Relaxed structures from a DFT study of the reaction Ga(C2H5)3(g) → Ga(C2H5)2* + C2H5* (dissociative adsorption; Ga(C2H5)2 goes to the As atom and C2H5 to the Ga atom) at two top atoms that face each other across a trough (bare Ga and bare As) on clean GaAs(110)

They can include metastable forms and reference structures, such as a clean host or a free molecule. Learned potentials proposed many of the starting structures, and made any amorphous part.

A slab (As30C6Ga31H27), relaxed in r2SCAN+rVV10 with the first 24 atoms held:
94
Lattice="11.9806 0 0 0 11.2954 0 0 0 27.5" pbc="T T F"
H 0 0.529 6.033
H 3.994 0.529 6.033
H 7.987 0.529 6.033
H 1.997 3.73 6
H 5.99 3.73 6
H 9.984 3.73 6
H 0 6.176 6.033
H 3.994 6.176 6.033
H 7.987 6.176 6.033
H 1.997 9.378 6
H 5.99 9.378 6
H 9.984 9.378 6
As 0 1.412 7.282
As 3.994 1.412 7.282
As 7.987 1.412 7.282
Ga 1.997 2.824 7.282
Ga 5.99 2.824 7.282
Ga 9.984 2.824 7.282
As 0 7.06 7.282
As 3.994 7.06 7.282
As 7.987 7.06 7.282
Ga 1.997 8.472 7.282
Ga 5.99 8.472 7.282
Ga 9.984 8.472 7.282
Ga 3.995 5.57 9.238
Ga 7.986 5.57 9.24
Ga 11.979 5.572 9.242
Ga 3.992 11.221 9.241
Ga 7.99 11.223 9.246
Ga 11.979 11.223 9.245
As 1.996 4.162 9.292
As 5.99 4.158 9.293
As 9.984 4.161 9.294
As 1.995 9.808 9.292
As 5.991 9.811 9.29
As 9.984 9.808 9.293
As 3.993 1.316 11.261
As 7.993 1.322 11.27
As 11.979 1.318 11.27
Ga 1.996 2.736 11.258
Ga 5.993 2.732 11.26
Ga 9.986 2.746 11.268
As 3.994 6.967 11.26
As 7.989 6.96 11.266
As 11.974 6.959 11.271
Ga 1.988 8.378 11.254
Ga 5.998 8.385 11.254
Ga 9.98 8.39 11.265
As 1.993 9.827 13.235
As 5.999 9.848 13.23
As 5.996 4.135 13.255
As 1.995 4.154 13.258
As 9.981 4.17 13.275
Ga 4.006 5.546 13.28
Ga 0.004 5.584 13.334
Ga 7.973 5.583 13.326
As 9.976 9.839 13.252
Ga 3.991 11.252 13.327
Ga 11.976 11.253 13.342
Ga 7.985 11.283 13.356
Ga 1.938 8.028 14.824
Ga 6.063 8.047 14.806
Ga 9.992 8.007 14.809
Ga 9.978 2.341 14.858
Ga 2.005 2.353 14.882
Ga 5.975 2.453 15.024
As 4.01 6.889 15.358
As 3.988 1.111 15.468
As 11.978 1.148 15.5
As 7.983 1.159 15.523
As 8.007 6.808 15.486
As 11.969 6.797 15.502
H 6.13 4.48 16.141
H 1.918 4.246 16.412
H 5.027 3.284 16.964
C 5.709 4.135 17.097
C 1.984 3.999 17.487
H 2.554 3.071 17.594
Ga 4.472 5.659 17.659
H 0.96 3.793 17.814
H 7.458 3.036 17.865
H 4.219 8.828 17.859
C 6.795 3.866 18.133
H 6.316 7.404 18.075
C 2.641 5.151 18.24
H 2.008 6.042 18.18
H 7.418 4.753 18.267
C 5.393 7.144 18.603
C 4.52 8.38 18.811
H 6.357 3.625 19.104
H 2.704 4.897 19.305
H 3.6 8.137 19.35
H 5.033 9.159 19.382
H 5.711 6.743 19.573

A slab (As30C6Ga31H27), relaxed in r2SCAN+rVV10 with the first 24 atoms held:
94
Lattice="11.9806 0 0 0 11.2954 0 0 0 27.5" pbc="T T F"
H 0 0.529 6.033
H 3.994 0.529 6.033
H 7.987 0.529 6.033
H 1.997 3.73 6
H 5.99 3.73 6
H 9.984 3.73 6
H 0 6.176 6.033
H 3.994 6.176 6.033
H 7.987 6.176 6.033
H 1.997 9.378 6
H 5.99 9.378 6
H 9.984 9.378 6
As 0 1.412 7.282
As 3.994 1.412 7.282
As 7.987 1.412 7.282
Ga 1.997 2.824 7.282
Ga 5.99 2.824 7.282
Ga 9.984 2.824 7.282
As 0 7.06 7.282
As 3.994 7.06 7.282
As 7.987 7.06 7.282
Ga 1.997 8.472 7.282
Ga 5.99 8.472 7.282
Ga 9.984 8.472 7.282
Ga -0.001 5.572 9.241
Ga 3.994 5.57 9.236
Ga 7.987 5.57 9.24
Ga 3.992 11.221 9.241
Ga 7.99 11.224 9.247
Ga 11.978 11.224 9.247
As 1.996 4.16 9.291
As 5.991 4.159 9.293
As 9.984 4.16 9.294
As 1.995 9.809 9.292
As 5.992 9.811 9.289
As 9.984 9.807 9.293
Ga 6 8.381 11.25
As 3.991 1.316 11.26
As 7.992 1.322 11.271
As 11.979 1.32 11.273
Ga 1.995 2.738 11.259
Ga 5.991 2.732 11.259
Ga 9.985 2.747 11.27
As 3.994 6.967 11.257
As 7.991 6.957 11.269
As 11.976 6.957 11.272
Ga 1.987 8.379 11.255
Ga 9.984 8.388 11.264
As 1.992 9.829 13.237
As 6 9.843 13.223
As 9.981 9.843 13.248
As 1.993 4.145 13.26
As 5.992 4.134 13.257
As 9.981 4.171 13.278
Ga 3.998 5.544 13.275
Ga 0.009 5.582 13.336
Ga 7.971 5.581 13.331
Ga 3.993 11.249 13.325
Ga 0 11.263 13.35
Ga 7.989 11.277 13.354
Ga 1.929 8.032 14.824
Ga 6.064 8.049 14.804
Ga 9.986 8.016 14.807
Ga 9.982 2.343 14.861
Ga 2.005 2.375 14.927
Ga 5.979 2.418 14.992
As 4.006 6.896 15.353
As 3.993 1.091 15.466
As 7.99 1.155 15.52
As 11.977 1.15 15.516
As 8.004 6.813 15.49
As 11.96 6.804 15.5
H 6.108 4.475 16.126
H 2.663 3.756 16.274
H 5.282 3.162 17.062
C 5.738 4.164 17.115
H 1.551 4.834 17.124
C 2.459 4.242 17.253
Ga 4.126 5.345 17.47
H 7.69 3.527 17.889
C 6.861 4.197 18.143
H 2.93 8.219 18.053
H 1.463 2.542 18.231
H 7.273 5.204 18.232
C 2.318 3.213 18.369
H 3.209 2.585 18.456
C 4.198 6.679 18.93
H 5.125 7.255 18.854
H 2.048 7.041 19.015
C 2.983 7.604 18.957
H 6.496 3.902 19.129
H 2.18 3.715 19.33
H 3.003 8.292 19.808
H 4.268 6.118 19.87

A slab (As30C6Ga31H27), relaxed in r2SCAN+rVV10 with the first 24 atoms held:
94
Lattice="11.9806 0 0 0 11.2954 0 0 0 27.5" pbc="T T F"
H 0 0.529 6.033
H 3.994 0.529 6.033
H 7.987 0.529 6.033
H 1.997 3.73 6
H 5.99 3.73 6
H 9.984 3.73 6
H 0 6.176 6.033
H 3.994 6.176 6.033
H 7.987 6.176 6.033
H 1.997 9.378 6
H 5.99 9.378 6
H 9.984 9.378 6
As 0 1.412 7.282
As 3.994 1.412 7.282
As 7.987 1.412 7.282
Ga 1.997 2.824 7.282
Ga 5.99 2.824 7.282
Ga 9.984 2.824 7.282
As 0 7.06 7.282
As 3.994 7.06 7.282
As 7.987 7.06 7.282
Ga 1.997 8.472 7.282
Ga 5.99 8.472 7.282
Ga 9.984 8.472 7.282
Ga 3.997 5.569 9.235
Ga 7.983 5.57 9.24
Ga 11.979 5.57 9.239
Ga 3.992 11.223 9.243
Ga 7.991 11.224 9.248
Ga 11.979 11.223 9.245
As 1.997 4.161 9.297
As 5.99 4.155 9.293
As 9.983 4.163 9.292
As 1.995 9.809 9.29
As 5.991 9.813 9.289
As 9.985 9.806 9.294
Ga 1.986 8.371 11.247
As 3.994 1.317 11.264
As 7.995 1.327 11.267
As 11.978 1.323 11.267
Ga 1.998 2.738 11.269
Ga 5.994 2.736 11.265
Ga 9.986 2.751 11.267
As 3.994 6.965 11.256
As 7.986 6.957 11.269
As 11.973 6.953 11.27
Ga 5.997 8.386 11.252
Ga 9.979 8.386 11.265
As 1.988 9.821 13.222
As 9.971 9.839 13.248
As 6.007 9.867 13.217
As 1.998 4.147 13.288
As 5.994 4.123 13.265
As 9.979 4.173 13.277
Ga 4.013 5.536 13.27
Ga 0.006 5.581 13.335
Ga 7.964 5.58 13.331
Ga 3.983 11.247 13.328
Ga 11.975 11.247 13.328
Ga 7.99 0.004 13.358
Ga 1.93 8.036 14.82
Ga 9.999 8.011 14.809
Ga 6.084 8.074 14.792
Ga 2.01 2.299 14.863
Ga 9.976 2.339 14.855
Ga 5.967 2.48 15.079
As 4.027 6.923 15.316
As 3.989 1.075 15.481
As 11.971 1.133 15.494
As 7.984 1.162 15.526
As 8.009 6.82 15.487
As 11.971 6.794 15.501
H 4.781 3.675 16.283
H 6.434 4.504 16.377
C 5.599 4.05 16.914
H 2.098 4.741 17.078
Ga 4.439 5.652 17.544
H 5.236 8.801 17.463
H 6.51 2.299 17.924
C 2.62 5 18.01
C 5.949 3.214 18.139
H 1.667 6.944 18.269
H 6.514 6.857 18.436
C 5.024 8.429 18.472
H 2.724 4.062 18.568
C 5.445 6.97 18.64
H 3.951 8.569 18.63
H 5.047 2.917 18.678
H 6.559 3.804 18.827
C 1.798 6.005 18.814
H 0.797 5.633 19.051
H 5.548 9.092 19.166
H 5.298 6.662 19.681
H 2.288 6.25 19.76
